Calculated properties

the second intermediate in the aqueous cleavage of the Si-F bond of SiH2(SiH3)-F (a cluster model of silicon after a halogen's etch) by water, 3 further explicit waters, in pure water, associative path; at this point: adduct; ωB97M-V/SMD//B3LYP-D4; Si-F Wiberg bond order (bond to the leaving group) 0.42; intrinsic atomic orbital charge on the central Si 0.93 e; intrinsic atomic orbital charge on the leaving F -0.69 e; Si-O Wiberg bond order (new bond) 0.44
second transition state in the aqueous cleavage of the Si-F bond of SiH(SiH3)2-F (a cluster model of silicon after a halogen's etch) by OH⁻, 3 further explicit waters, etchant at 1 mol/L, associative path; at this point: Si-F breaks; ωB97M-V/SMD//B3LYP-D4; Si-F Wiberg bond order (bond to the leaving group) 0.20; intrinsic atomic orbital charge on the central Si 0.76 e; intrinsic atomic orbital charge on the leaving F -0.69 e
second transition state in the aqueous cleavage of the Si-F bond of SiH2(SiH3)-F (a cluster model of silicon after a halogen's etch) by OH⁻, 3 further explicit waters, etchant at 1 mol/L, associative path; at this point: Si-F breaks; ωB97M-V/SMD//B3LYP-D4; Si-F Wiberg bond order (bond to the leaving group) 0.20; intrinsic atomic orbital charge on the central Si 0.89 e; intrinsic atomic orbital charge on the leaving F -0.67 e
first intermediate in the aqueous cleavage of the Si-F bond of Si(OSiH3)2(OH)-F (a cluster model of fluorinated SiO2) by water (helped by HF), 3 further explicit waters, etchant at 1 mol/L, associative path; at this point: adduct; ωB97M-V/SMD//B3LYP-D4; Si-F Wiberg bond order (bond to the leaving group) 0.50; intrinsic atomic orbital charge on the central Si 1.92 e; intrinsic atomic orbital charge on the leaving F -0.63 e
second transition state in the aqueous cleavage of the Si-F bond of Si(OSiH3)3-F (a cluster model of fluorinated SiO2) by water (helped by NH3), 3 further explicit waters, etchant at 1 mol/L, associative path; at this point: H transfer; ωB97M-V/SMD//B3LYP-D4; Si-F Wiberg bond order (bond to the leaving group) 0.46; intrinsic atomic orbital charge on the central Si 1.90 e; intrinsic atomic orbital charge on the leaving F -0.62 e
second intermediate in the aqueous cleavage of the Si-F bond of Si(OH)3-F by water (helped by NH3), 3 further explicit waters, etchant at 1 mol/L, associative path; at this point: adduct; ωB97M-V/SMD//B3LYP-D4; Si-F Wiberg bond order (bond to the leaving group) 0.47; intrinsic atomic orbital charge on the central Si 1.91 e; intrinsic atomic orbital charge on the leaving F -0.67 e
the first transition state in the aqueous cleavage of the Si-F bond of Si(OSiH3)2(OH)-F (a cluster model of fluorinated SiO2) by water (helped by HF), 3 further explicit waters, etchant at 1 mol/L, associative path; at this point: Si-O forms; ωB97M-V/SMD//B3LYP-D4; Si-F Wiberg bond order (bond to the leaving group) 0.57; intrinsic atomic orbital charge on the central Si 1.97 e; intrinsic atomic orbital charge on the leaving F -0.61 e; Si-O Wiberg bond order (forming bond) 0.20